r²SCAN+SOC gives PtAu5 in C2/m (at 8 GPa) a mean density of states in a window of roughly ±0.2 eV centred on EF of 0.347 states/eV per atom. r2SCAN meta-GGA gives CoPd2Ni in P4/mmm (remark: doubtful: it relaxed to a cell whose proportions differ from the given one's by over 8%) a mean density of states in a window of roughly ±0.2 eV centred on EF of 0.922 states/eV per atom, a mean carrier speed at the Fermi energy of 3.558 10⁵ m/s, a degree of spin polarisation around EF of -74.24 % and a largest on-site spin moment of 2.260 μB. r2SCAN meta-GGA gives AgSn2 in Fm-3m (+0.8% biaxial strain in the (111) plane) (remark: doubtful) a mean density of states in a window of roughly ±0.2 eV centred on EF of 0.483 states/eV per atom and a mean carrier speed at the Fermi energy of 10.78 10⁵ m/s. TM predicts that Hf2Zr4B3C in C2 has a mean density of states in a window of roughly ±0.2 eV centred on EF of 0.562 states/eV per atom. LAK gives ZrIr2Li in P4/mmm (on the lattice of ZrIr2Zn) a mean density of states in a window of roughly ±0.2 eV centred on EF of 0.606 states/eV per atom. LAK gives full-Heusler FeCo2Ge a mean density of states in a window of roughly ±0.2 eV centred on EF of 0.146 states/eV per atom, a degree of spin polarisation around EF of 99.53 % and a largest on-site spin moment of 3.131 μB. revTPSS gives W2RuNi in P4/mmm a mean density of states in a window of roughly ±0.2 eV centred on EF of 0.543 states/eV per atom and a mean carrier speed at the Fermi energy of 5.246 10⁵ m/s. WC gives Ag2ZnPbTe4 in I-42m (at 1 GPa) a mean density of states in a window of roughly ±0.2 eV centred on EF of 0.350 states/eV per atom. TASK gives WH in P6_3/mmc (-1.5% biaxial strain in the (0001) plane) a mean density of states in a window of roughly ±0.2 eV centred on EF of 0.312 states/eV per atom and a mean carrier speed at the Fermi energy of 5.185 10⁵ m/s. rev-vdW-DF2 gives TiV2CN2 in Cm a mean density of states in a window of roughly ±0.2 eV centred on EF of 0.723 states/eV per atom. DFT-LDA predicts that Hf2ZnGa3 in R-3m has a mean density of states in a window of roughly ±0.2 eV centred on EF of 0.404 states/eV per atom. AM05 gives Ba2P in Fm-3m a mean density of states in a window of roughly ±0.2 eV centred on EF of 0.770 states/eV per atom and a mean carrier speed at the Fermi energy of 3.487 10⁵ m/s.